Within rev-vdW-DF2, the reaction 3 HfSi(s) + SiCl4(g) → 2 HfSi2(s) + HfCl4(g) (remark: this method missed its lab check, putting depositions too far uphill) is found to have an E_elec(products) − E_elec(reactants) of -1.18 eV, a reaction Gibbs energy at 200 °C with all gaseous species at partial pressures of 1 bar of -1.35 eV, a reaction Gibbs energy at 300 °C with all gaseous species at partial pressures of 1 bar of -1.38 eV and a reaction Gibbs energy at 400 °C with all gaseous species at partial pressures of 1 bar of -1.42 eV.